* Ta2NbVC3 [R3m]: MACE-MPA-0 (machine-learned potential) (remark: without LO-TO splitting) highest-frequency Γ mode without LO–TO splitting 656 1/cm